| Formula | Functional | Remark | Result |
|---|---|---|---|
| Mn in place of one Ir atom 1.8 Å below the Ir(100) surface | rev-vdW-DF2 | the real surface reconstructs, unlike this one | signed vertical distance of Mn above the clean slab's top atoms -1.82 angstrom; off-center displacement of Mn 0.00 angstrom; Mn–Ir NN distance 2.59 angstrom; net Bader charge of Mn 0.81 e; change in the slab's magnetic moment 1.9 μB; maximum atomic displacement d_max in the host 0.06 angstrom |
| substitutional Mn impurity at a lattice site 4.1 Å beneath the (111) surface of Cu | rev-vdW-DF2 | - | signed vertical distance of Mn above the clean slab's top atoms -4.12 angstrom; off-center displacement of Mn 0.02 angstrom; Mn–Cu NN distance 2.56 angstrom; net Bader charge of Mn 0.54 e; change in the slab's magnetic moment 3.7 μB; maximum atomic displacement d_max in the host 0.04 angstrom |
| one Mn atom in W(110) (substitutional site, top surface layer) | rev-vdW-DF2 | - | signed vertical distance of Mn above the clean slab's top atoms -0.07 angstrom; off-center displacement of Mn 0.07 angstrom; Mn–W NN distance 2.64 angstrom; net Bader charge of Mn 0.11 e; change in the slab's magnetic moment 2.3 μB; maximum atomic displacement d_max in the host 0.02 angstrom |
| Mn in place of one Mo atom in the top plane of the Mo(110) surface | rev-vdW-DF2 | - | signed vertical distance of Mn above the clean slab's top atoms -0.05 angstrom; off-center displacement of Mn 0.05 angstrom; Mn–Mo NN distance 2.63 angstrom; net Bader charge of Mn 0.04 e; change in the slab's magnetic moment 2.6 μB; maximum atomic displacement d_max in the host 0.04 angstrom |
| Mn in place of one Ru atom 2.1 Å below the Ru(0001) surface | rev-vdW-DF2 | - | signed vertical distance of Mn above the clean slab's top atoms -2.04 angstrom; off-center displacement of Mn 0.02 angstrom; Mn–Ru NN distance 2.52 angstrom; net Bader charge of Mn 0.49 e; change in the slab's magnetic moment 0.7 μB; maximum atomic displacement d_max in the host 0.05 angstrom |